Relaxed structures from a DFT study of H2 adsorbed on Rh(111) precovered with 7.9 NH per nm²

They can include metastable forms and reference structures, such as a clean host or a free molecule. Learned potentials proposed many of the starting structures, and made any amorphous part.

A slab (H10N8Rh64), relaxed in rev-vdW-DF2 with the first 32 atoms held:
82
Lattice="10.7803 0 0 -5.3901 9.336 0 0 0 25" pbc="T T F"
Rh 0 1.556 6
Rh 2.695 1.556 6
Rh 5.39 1.556 6
Rh 8.085 1.556 6
Rh -1.347 3.89 6
Rh 1.347 3.89 6
Rh 4.043 3.89 6
Rh 6.738 3.89 6
Rh -2.695 6.224 6
Rh 0 6.224 6
Rh 2.695 6.224 6
Rh 5.39 6.224 6
Rh -4.043 8.558 6
Rh -1.348 8.558 6
Rh 1.348 8.558 6
Rh 4.043 8.558 6
Rh 1.347 0.778 8.2
Rh 4.043 0.778 8.2
Rh 6.738 0.778 8.2
Rh 9.433 0.778 8.2
Rh 0 3.112 8.2
Rh 2.695 3.112 8.2
Rh 5.39 3.112 8.2
Rh 8.085 3.112 8.2
Rh -1.347 5.446 8.2
Rh 1.347 5.446 8.2
Rh 4.043 5.446 8.2
Rh 6.738 5.446 8.2
Rh -2.695 7.78 8.2
Rh 0 7.78 8.2
Rh 2.695 7.78 8.2
Rh 5.39 7.78 8.2
Rh 2.701 0.002 10.367
Rh 5.386 0.001 10.364
Rh 8.091 0.002 10.367
Rh 10.775 0 10.364
Rh 1.349 2.331 10.411
Rh 4.042 2.325 10.361
Rh 6.74 2.332 10.411
Rh 9.433 2.325 10.361
Rh -2.689 4.67 10.366
Rh -0.005 4.669 10.363
Rh 2.701 4.67 10.366
Rh 5.386 4.669 10.364
Rh -4.041 7 10.412
Rh -1.347 6.993 10.362
Rh 1.349 7 10.413
Rh 4.042 6.993 10.362
Rh -1.347 3.846 12.538
Rh 4.043 3.846 12.538
Rh 1.343 3.962 12.541
Rh 6.733 3.964 12.544
Rh -1.347 8.513 12.54
Rh 4.043 8.513 12.54
Rh -4.047 8.631 12.544
Rh 1.343 8.632 12.548
Rh -0.006 1.569 12.74
Rh 5.383 1.57 12.737
Rh 8.089 1.567 12.749
Rh -0.006 6.237 12.743
Rh 5.384 6.237 12.741
Rh 2.698 1.565 12.752
Rh -2.692 6.233 12.752
Rh 2.697 6.233 12.755
N 1.341 0.709 13.919
N 6.731 0.716 13.917
N -1.347 2.449 13.917
N 4.043 2.449 13.917
N 1.341 5.369 13.919
N 6.731 5.377 13.919
N -1.349 7.117 13.918
N 4.044 7.117 13.919
H 1.331 0.65 14.945
H 6.722 0.667 14.943
H -1.342 2.517 14.942
H 4.051 2.517 14.942
H 1.332 5.304 14.943
H 6.722 5.319 14.945
H -1.341 7.186 14.944
H 4.05 7.187 14.944
H 1.32 7.72 15.628
H 1.31 7.731 16.384

A slab (H10N8Rh64), relaxed in rev-vdW-DF2 with the first 32 atoms held:
82
Lattice="10.7803 0 0 -5.3901 9.336 0 0 0 25" pbc="T T F"
Rh 0 1.556 6
Rh 2.695 1.556 6
Rh 5.39 1.556 6
Rh 8.085 1.556 6
Rh -1.347 3.89 6
Rh 1.347 3.89 6
Rh 4.043 3.89 6
Rh 6.738 3.89 6
Rh -2.695 6.224 6
Rh 0 6.224 6
Rh 2.695 6.224 6
Rh 5.39 6.224 6
Rh -4.043 8.558 6
Rh -1.348 8.558 6
Rh 1.348 8.558 6
Rh 4.043 8.558 6
Rh 1.347 0.778 8.2
Rh 4.043 0.778 8.2
Rh 6.738 0.778 8.2
Rh 9.433 0.778 8.2
Rh 0 3.112 8.2
Rh 2.695 3.112 8.2
Rh 5.39 3.112 8.2
Rh 8.085 3.112 8.2
Rh -1.347 5.446 8.2
Rh 1.347 5.446 8.2
Rh 4.043 5.446 8.2
Rh 6.738 5.446 8.2
Rh -2.695 7.78 8.2
Rh 0 7.78 8.2
Rh 2.695 7.78 8.2
Rh 5.39 7.78 8.2
Rh 2.701 0.002 10.367
Rh 5.386 0.001 10.364
Rh 8.091 0.002 10.367
Rh 10.775 0.001 10.365
Rh 1.349 2.332 10.412
Rh 4.043 2.325 10.362
Rh 6.74 2.332 10.412
Rh 9.433 2.325 10.362
Rh -2.689 4.67 10.366
Rh -0.004 4.669 10.363
Rh 2.701 4.67 10.366
Rh 5.386 4.668 10.363
Rh -4.041 7.001 10.412
Rh -1.347 6.993 10.362
Rh 1.35 7.001 10.412
Rh 4.043 6.993 10.362
Rh -1.347 3.848 12.535
Rh 4.043 3.845 12.539
Rh 1.343 3.963 12.544
Rh 6.734 3.963 12.544
Rh -1.347 8.513 12.538
Rh 4.043 8.513 12.542
Rh -4.048 8.632 12.546
Rh 1.344 8.632 12.546
Rh -0.007 1.57 12.743
Rh 5.384 1.569 12.74
Rh -0.006 6.237 12.74
Rh 2.696 6.232 12.748
Rh 5.385 6.235 12.737
Rh 2.698 1.565 12.752
Rh 8.089 1.566 12.755
Rh -2.692 6.234 12.752
N 1.342 0.71 13.92
N 6.729 0.71 13.92
N 4.043 2.449 13.918
N -1.348 2.458 13.916
N 1.341 5.377 13.919
N 6.731 5.377 13.919
N -1.347 7.118 13.917
N 4.043 7.108 13.914
H 1.333 0.651 14.946
H 6.719 0.651 14.945
H -1.34 2.533 14.941
H 4.051 2.518 14.943
H 1.332 5.32 14.944
H 6.721 5.319 14.944
H -1.34 7.187 14.942
H 4.05 7.168 14.94
H 9.424 0.112 15.59
H 9.425 0.087 16.346

A slab (H10N8Rh64), relaxed in rev-vdW-DF2 with the first 32 atoms held:
82
Lattice="10.7803 0 0 -5.3901 9.336 0 0 0 25" pbc="T T F"
Rh 0 1.556 6
Rh 2.695 1.556 6
Rh 5.39 1.556 6
Rh 8.085 1.556 6
Rh -1.347 3.89 6
Rh 1.347 3.89 6
Rh 4.043 3.89 6
Rh 6.738 3.89 6
Rh -2.695 6.224 6
Rh 0 6.224 6
Rh 2.695 6.224 6
Rh 5.39 6.224 6
Rh -4.043 8.558 6
Rh -1.348 8.558 6
Rh 1.348 8.558 6
Rh 4.043 8.558 6
Rh 1.347 0.778 8.2
Rh 4.043 0.778 8.2
Rh 6.738 0.778 8.2
Rh 9.433 0.778 8.2
Rh 0 3.112 8.2
Rh 2.695 3.112 8.2
Rh 5.39 3.112 8.2
Rh 8.085 3.112 8.2
Rh -1.347 5.446 8.2
Rh 1.347 5.446 8.2
Rh 4.043 5.446 8.2
Rh 6.738 5.446 8.2
Rh -2.695 7.78 8.2
Rh 0 7.78 8.2
Rh 2.695 7.78 8.2
Rh 5.39 7.78 8.2
Rh -1.346 7 10.35
Rh 2.7 0.003 10.367
Rh 5.386 0.002 10.367
Rh 8.09 0.004 10.365
Rh 10.777 0.002 10.363
Rh 1.354 2.337 10.405
Rh 4.046 2.336 10.383
Rh 6.734 2.336 10.401
Rh 9.433 2.324 10.358
Rh -2.689 4.674 10.366
Rh -0.006 4.673 10.363
Rh 2.693 4.662 10.353
Rh 5.392 4.663 10.352
Rh -4.046 7.007 10.401
Rh 1.358 7.007 10.403
Rh 4.045 6.994 10.417
Rh -1.347 3.854 12.532
Rh -1.348 8.544 12.531
Rh 1.324 3.942 12.559
Rh 6.756 3.938 12.562
Rh 4.038 8.515 12.643
Rh -4.069 8.609 12.565
Rh 1.361 8.613 12.56
Rh -0.005 1.579 12.712
Rh 2.694 1.559 12.703
Rh 5.385 1.565 12.698
Rh 8.086 1.578 12.722
Rh 4.044 3.878 12.682
Rh -2.662 6.257 12.702
Rh -0.037 6.261 12.695
Rh 2.636 6.262 12.725
Rh 5.45 6.265 12.717
N 1.344 0.732 13.901
N 6.731 0.731 13.903
N 4.037 2.347 13.92
N -1.348 2.442 13.898
N 1.266 5.396 13.883
N 6.81 5.394 13.884
N 4.046 5.473 13.861
N -1.349 7.14 13.901
H 3.573 8.463 14.3
H 4.46 8.534 14.313
H 1.342 0.715 14.928
H 6.721 0.707 14.93
H 4.039 2.36 14.949
H -1.341 2.494 14.925
H 1.28 5.365 14.91
H 6.787 5.363 14.91
H 4.05 5.451 14.889
H -1.345 7.181 14.928

A slab (H10N8Rh64), relaxed in rev-vdW-DF2 with the first 32 atoms held:
82
Lattice="10.7803 0 0 -5.3901 9.336 0 0 0 25" pbc="T T F"
Rh 0 1.556 6
Rh 2.695 1.556 6
Rh 5.39 1.556 6
Rh 8.085 1.556 6
Rh -1.347 3.89 6
Rh 1.347 3.89 6
Rh 4.043 3.89 6
Rh 6.738 3.89 6
Rh -2.695 6.224 6
Rh 0 6.224 6
Rh 2.695 6.224 6
Rh 5.39 6.224 6
Rh -4.043 8.558 6
Rh -1.348 8.558 6
Rh 1.348 8.558 6
Rh 4.043 8.558 6
Rh 1.347 0.778 8.2
Rh 4.043 0.778 8.2
Rh 6.738 0.778 8.2
Rh 9.433 0.778 8.2
Rh 0 3.112 8.2
Rh 2.695 3.112 8.2
Rh 5.39 3.112 8.2
Rh 8.085 3.112 8.2
Rh -1.347 5.446 8.2
Rh 1.347 5.446 8.2
Rh 4.043 5.446 8.2
Rh 6.738 5.446 8.2
Rh -2.695 7.78 8.2
Rh 0 7.78 8.2
Rh 2.695 7.78 8.2
Rh 5.39 7.78 8.2
Rh 1.346 2.344 10.348
Rh 1.351 7.003 10.344
Rh -0.013 9.331 10.348
Rh 2.701 0.006 10.389
Rh -1.346 2.334 10.366
Rh 4.038 2.336 10.399
Rh 6.728 2.332 10.372
Rh -2.689 4.666 10.392
Rh 0.002 4.664 10.384
Rh 2.696 4.671 10.386
Rh 5.392 4.664 10.363
Rh -1.328 6.997 10.378
Rh 4.051 7.004 10.372
Rh 6.735 7 10.37
Rh 2.684 9.328 10.421
Rh 5.393 9.327 10.371
Rh 5.372 1.541 12.533
Rh -2.682 6.257 12.536
Rh 2.714 6.282 12.534
Rh -0.021 1.522 12.553
Rh 8.099 1.567 12.568
Rh 5.38 6.23 12.561
Rh 4.039 8.57 12.65
Rh 2.664 1.583 12.73
Rh -1.387 3.869 12.681
Rh 1.338 3.903 12.688
Rh 4.085 3.921 12.695
Rh 6.728 3.901 12.708
Rh 0.03 6.208 12.72
Rh -4.063 8.517 12.726
Rh 1.362 8.624 12.713
Rh -1.345 8.559 12.763
N 5.389 0.153 13.899
N 1.227 0.791 13.867
N 8.064 3.032 13.899
N 2.73 3.181 13.899
N -0.053 4.62 13.898
N 5.398 4.787 13.902
N 1.465 7.013 13.851
N -2.701 7.655 13.901
H 4.233 8.134 14.307
H 3.899 8.963 14.32
H 5.42 0.186 14.926
H 1.206 0.827 14.894
H 8.079 3.024 14.926
H 2.714 3.172 14.927
H -0.034 4.625 14.927
H 5.388 4.81 14.93
H 1.484 6.988 14.879
H -2.738 7.626 14.927

A slab (H10N8Rh64), relaxed in rev-vdW-DF2 with the first 32 atoms held:
82
Lattice="10.7803 0 0 -5.3901 9.336 0 0 0 25" pbc="T T F"
Rh 0 1.556 6
Rh 2.695 1.556 6
Rh 5.39 1.556 6
Rh 8.085 1.556 6
Rh -1.347 3.89 6
Rh 1.347 3.89 6
Rh 4.043 3.89 6
Rh 6.738 3.89 6
Rh -2.695 6.224 6
Rh 0 6.224 6
Rh 2.695 6.224 6
Rh 5.39 6.224 6
Rh -4.043 8.558 6
Rh -1.348 8.558 6
Rh 1.348 8.558 6
Rh 4.043 8.558 6
Rh 1.347 0.778 8.2
Rh 4.043 0.778 8.2
Rh 6.738 0.778 8.2
Rh 9.433 0.778 8.2
Rh 0 3.112 8.2
Rh 2.695 3.112 8.2
Rh 5.39 3.112 8.2
Rh 8.085 3.112 8.2
Rh -1.347 5.446 8.2
Rh 1.347 5.446 8.2
Rh 4.043 5.446 8.2
Rh 6.738 5.446 8.2
Rh -2.695 7.78 8.2
Rh 0 7.78 8.2
Rh 2.695 7.78 8.2
Rh 5.39 7.78 8.2
Rh 2.701 0.002 10.366
Rh 5.385 0 10.364
Rh 8.091 0.001 10.367
Rh 10.776 0.001 10.364
Rh 1.349 2.333 10.411
Rh 4.043 2.325 10.361
Rh 6.74 2.331 10.411
Rh 9.432 2.325 10.361
Rh -2.689 4.67 10.366
Rh -0.005 4.669 10.364
Rh 2.701 4.67 10.366
Rh 5.386 4.669 10.363
Rh -4.041 7 10.413
Rh -1.348 6.993 10.362
Rh 1.349 7 10.412
Rh 4.043 6.993 10.363
Rh -1.348 3.846 12.538
Rh 4.043 3.846 12.538
Rh 1.343 3.964 12.544
Rh 6.733 3.962 12.541
Rh -1.348 8.513 12.54
Rh 4.043 8.513 12.54
Rh -4.047 8.632 12.547
Rh 1.343 8.631 12.544
Rh -0.007 1.57 12.737
Rh 2.699 1.567 12.748
Rh 5.384 1.569 12.74
Rh -0.006 6.237 12.741
Rh 5.385 6.236 12.743
Rh 8.088 1.565 12.751
Rh -2.693 6.233 12.755
Rh 2.698 6.234 12.752
N 1.341 0.717 13.917
N 6.731 0.709 13.919
N -1.347 2.449 13.917
N 4.043 2.449 13.917
N 1.341 5.377 13.919
N 6.731 5.368 13.918
N -1.346 7.117 13.919
N 4.042 7.117 13.919
H 1.331 0.668 14.943
H 6.721 0.65 14.944
H -1.339 2.517 14.942
H 4.048 2.517 14.942
H 1.331 5.319 14.945
H 6.721 5.304 14.943
H -1.34 7.187 14.944
H 4.049 7.187 14.944
H -4.048 7.719 15.608
H -4.056 7.729 16.364

A slab (H10N8Rh64), relaxed in rev-vdW-DF2 with the first 32 atoms held:
82
Lattice="10.7803 0 0 -5.3901 9.336 0 0 0 22.5" pbc="T T F"
Rh 0 1.556 6
Rh 2.695 1.556 6
Rh 5.39 1.556 6
Rh 8.085 1.556 6
Rh -1.347 3.89 6
Rh 1.347 3.89 6
Rh 4.043 3.89 6
Rh 6.738 3.89 6
Rh -2.695 6.224 6
Rh 0 6.224 6
Rh 2.695 6.224 6
Rh 5.39 6.224 6
Rh -4.043 8.558 6
Rh -1.348 8.558 6
Rh 1.348 8.558 6
Rh 4.043 8.558 6
Rh 1.347 0.778 8.2
Rh 4.043 0.778 8.2
Rh 6.738 0.778 8.2
Rh 9.433 0.778 8.2
Rh 0 3.112 8.2
Rh 2.695 3.112 8.2
Rh 5.39 3.112 8.2
Rh 8.085 3.112 8.2
Rh -1.347 5.446 8.2
Rh 1.347 5.446 8.2
Rh 4.043 5.446 8.2
Rh 6.738 5.446 8.2
Rh -2.695 7.78 8.2
Rh 0 7.78 8.2
Rh 2.695 7.78 8.2
Rh 5.39 7.78 8.2
Rh -0.003 0.005 10.355
Rh 2.701 0.005 10.369
Rh 5.383 0.005 10.369
Rh 8.089 0.005 10.358
Rh 1.355 2.337 10.409
Rh 4.046 2.337 10.387
Rh 6.733 2.337 10.402
Rh 9.432 2.327 10.359
Rh -2.69 4.674 10.367
Rh -0.006 4.672 10.364
Rh 2.693 4.662 10.357
Rh 5.391 4.663 10.355
Rh -4.042 7.005 10.399
Rh -1.347 7.002 10.35
Rh 1.353 7.004 10.401
Rh 4.043 6.998 10.408
Rh -1.348 3.851 12.537
Rh -1.349 8.547 12.532
Rh 1.325 3.944 12.562
Rh 6.753 3.941 12.566
Rh 4.037 8.518 12.568
Rh -4.085 8.606 12.565
Rh 1.375 8.61 12.56
Rh -0.01 1.573 12.72
Rh 2.691 1.559 12.708
Rh 5.384 1.566 12.705
Rh 8.087 1.572 12.719
Rh 4.042 3.886 12.688
Rh -2.664 6.259 12.701
Rh -0.037 6.262 12.694
Rh 2.635 6.279 12.729
Rh 5.445 6.28 12.715
N 1.336 0.723 13.905
N 6.739 0.725 13.903
N -1.353 2.433 13.902
N 4.034 2.351 13.925
N 1.27 5.404 13.882
N 6.802 5.405 13.881
N 4.046 5.495 13.862
N -1.35 7.14 13.9
H 3.611 8.419 14.78
H 1.338 0.702 14.932
H 6.741 0.699 14.93
H -1.355 2.483 14.929
H 1.283 5.373 14.909
H 6.775 5.378 14.907
H 4.053 5.477 14.891
H -1.346 7.18 14.927
H 4.303 8.715 14.944
H 4.034 2.361 14.953
